ScRuZn$_{5}$ (No. 123), biaxially strained by +2.4% in the (001) plane
functional: r2SCAN meta-GGA
volume: 16.8 Å³/atom